crystal & space group & method & remark & result \\
\hline
VP$_{2}$O$_{7}$ & P2$_{1}$ & r²SCAN+U & - & second-order elastic constant C$_{46}$ -22.0 GPa \\
La$_{7}$Pd$_{17}$P$_{12}$ & C2/m & r2SCAN meta-GGA & - & second-order elastic constant C$_{46}$ 3.8 GPa \\
Nb3RhC & Cmcm & r2SCAN meta-GGA & - & second-order elastic constant C$_{44}$ 53.8 GPa; second-order elastic constant C$_{55}$ 101 GPa; second-order elastic constant C$_{66}$ 106 GPa \\
CsIO3 & Pmn21 & r2SCAN meta-GGA & - & second-order elastic constant C$_{11}$ 46.4 GPa; second-order elastic constant C$_{12}$ 17.3 GPa; second-order elastic constant C$_{13}$ 9.6 GPa; second-order elastic constant C$_{22}$ 38.7 GPa; second-order elastic constant C$_{23}$ 13.7 GPa; second-order elastic constant C$_{33}$ 41.4 GPa \\
Ti$_{3}$Cu$_{4}$Zn & P4/mmm & r2SCAN meta-GGA & - & second-order elastic constant C$_{11}$ 193 GPa; second-order elastic constant C$_{12}$ 94.2 GPa; second-order elastic constant C$_{13}$ 128 GPa; second-order elastic constant C$_{33}$ 162 GPa; second-order elastic constant C$_{44}$ 92.9 GPa; second-order elastic constant C$_{66}$ 42.7 GPa \\
LaTi3O7 & P21/m & r²SCAN+U & - & second-order elastic constant C$_{11}$ 236 GPa; second-order elastic constant C$_{12}$ 126 GPa; second-order elastic constant C$_{13}$ 78.6 GPa; second-order elastic constant C$_{22}$ 358 GPa; second-order elastic constant C$_{23}$ 115 GPa; second-order elastic constant C$_{33}$ 199 GPa \\
Y$_{3}$MgN & Pmmm & r2SCAN meta-GGA & - & second-order elastic constant C$_{44}$ 48.2 GPa; second-order elastic constant C$_{55}$ 14.1 GPa; second-order elastic constant C$_{66}$ 58.2 GPa \\
NbTe2 & Fmm2 & r²SCAN+rVV10 & elastically unstable & second-order elastic constant C$_{11}$ 104 GPa; second-order elastic constant C$_{12}$ 14.1 GPa; second-order elastic constant C$_{13}$ 31.1 GPa; second-order elastic constant C$_{22}$ 29.5 GPa; second-order elastic constant C$_{23}$ 6.6 GPa; second-order elastic constant C$_{33}$ 101 GPa \\
ordered PdSn$_{0.5}$Si$_{0.5}$ & Pmn2$_{1}$ & r2SCAN meta-GGA & - & second-order elastic constant C$_{44}$ 76.1 GPa; second-order elastic constant C$_{55}$ 72.5 GPa; second-order elastic constant C$_{66}$ 72.5 GPa \\
GaNbS$_{2}$ & P$\bar{6}$m2 & r2SCAN meta-GGA & - & second-order elastic constant C$_{11}$ 135 GPa; second-order elastic constant C$_{12}$ 33.7 GPa; second-order elastic constant C$_{13}$ 7.4 GPa; second-order elastic constant C$_{33}$ 112 GPa; second-order elastic constant C$_{44}$ 19.2 GPa \\
MoFeRuZn & F-43m & r2SCAN meta-GGA & - & second-order elastic constant C$_{11}$ 234 GPa; second-order elastic constant C$_{12}$ 186 GPa; second-order elastic constant C$_{44}$ 114 GPa \\
Mg2O(SO4) & C2/m & r2SCAN meta-GGA & - & second-order elastic constant C$_{46}$ 20.2 GPa \\
dihafnium sulfide & P$\bar{3}$m1 & r2SCAN meta-GGA & - & second-order elastic constant C$_{11}$ 219 GPa; second-order elastic constant C$_{12}$ 93.2 GPa; second-order elastic constant C$_{13}$ 101 GPa; second-order elastic constant C$_{33}$ 221 GPa; second-order elastic constant C$_{44}$ 100 GPa; second-order elastic constant C$_{14}$ -40.8 GPa \\
CaCu$_{2}$Sn$_{2}$ & C2/m & r2SCAN meta-GGA & - & second-order elastic constant C$_{11}$ 111 GPa; second-order elastic constant C$_{12}$ 42.4 GPa; second-order elastic constant C$_{13}$ 46.1 GPa; second-order elastic constant C$_{22}$ 110 GPa; second-order elastic constant C$_{23}$ 45.1 GPa; second-order elastic constant C$_{33}$ 139 GPa \\
Tl$_{2}$SnO$_{3}$ & Pnma & r2SCAN meta-GGA & - & second-order elastic constant C$_{11}$ 90.9 GPa; second-order elastic constant C$_{12}$ 26.7 GPa; second-order elastic constant C$_{13}$ 22.4 GPa; second-order elastic constant C$_{22}$ 168 GPa; second-order elastic constant C$_{23}$ 20.8 GPa; second-order elastic constant C$_{33}$ 50.9 GPa \\
SnNb5Se8 & C2/m & r2SCAN meta-GGA & - & second-order elastic constant C$_{11}$ 116 GPa; second-order elastic constant C$_{12}$ 36.0 GPa; second-order elastic constant C$_{13}$ 42.2 GPa; second-order elastic constant C$_{22}$ 158 GPa; second-order elastic constant C$_{23}$ 48.2 GPa; second-order elastic constant C$_{33}$ 126 GPa \\
Hf$_{3}$Ni$_{4}$Sb$_{4}$ & I$\bar{4}$2m & r2SCAN meta-GGA & - & second-order elastic constant C$_{11}$ 226 GPa; second-order elastic constant C$_{12}$ 72.4 GPa; second-order elastic constant C$_{13}$ 71.1 GPa; second-order elastic constant C$_{33}$ 219 GPa; second-order elastic constant C$_{44}$ 67.2 GPa; second-order elastic constant C$_{66}$ 73.2 GPa \\
Ca2Ru2B2C & C2/m & r2SCAN meta-GGA & - & second-order elastic constant C$_{46}$ 5.1 GPa \\
Sc$_{5}$ON$_{4}$ & Immm & r2SCAN meta-GGA & - & second-order elastic constant C$_{44}$ 165 GPa; second-order elastic constant C$_{55}$ 153 GPa; second-order elastic constant C$_{66}$ 167 GPa \\
Pt$_{5}$InTe & P4/mmm & r2SCAN meta-GGA & - & second-order elastic constant C$_{11}$ 227 GPa; second-order elastic constant C$_{12}$ 165 GPa; second-order elastic constant C$_{13}$ 148 GPa; second-order elastic constant C$_{33}$ 219 GPa; second-order elastic constant C$_{44}$ 33.4 GPa; second-order elastic constant C$_{66}$ 94.8 GPa \\
BaSm$_{2}$PtO$_{5}$ & P4/mbm & r2SCAN meta-GGA & - & second-order elastic constant C$_{11}$ 214 GPa; second-order elastic constant C$_{12}$ 114 GPa; second-order elastic constant C$_{13}$ 91.2 GPa; second-order elastic constant C$_{33}$ 272 GPa; second-order elastic constant C$_{44}$ 52.6 GPa; second-order elastic constant C$_{66}$ 78.8 GPa \\
Ba$_{2}$SrAl$_{2}$P$_{4}$ & C2/m & r²SCAN+rVV10 & - & second-order elastic constant C$_{44}$ 19.3 GPa; second-order elastic constant C$_{55}$ 22.3 GPa; second-order elastic constant C$_{66}$ 35.1 GPa; second-order elastic constant C$_{15}$ 5.5 GPa; second-order elastic constant C$_{25}$ 0.9 GPa; second-order elastic constant C$_{35}$ 11.8 GPa \\
CsAuPSe2S & C2/m & r²SCAN+rVV10 & - & second-order elastic constant C$_{11}$ 28.1 GPa; second-order elastic constant C$_{12}$ 9.7 GPa; second-order elastic constant C$_{13}$ 3.0 GPa; second-order elastic constant C$_{22}$ 37.4 GPa; second-order elastic constant C$_{23}$ 3.7 GPa; second-order elastic constant C$_{33}$ 77.7 GPa \\
Nd$_{3}$TaO$_{7}$ & C222$_{1}$ & r2SCAN meta-GGA & - & second-order elastic constant C$_{11}$ 161 GPa; second-order elastic constant C$_{12}$ 82.1 GPa; second-order elastic constant C$_{13}$ 98.7 GPa; second-order elastic constant C$_{22}$ 261 GPa; second-order elastic constant C$_{23}$ 116 GPa; second-order elastic constant C$_{33}$ 299 GPa \\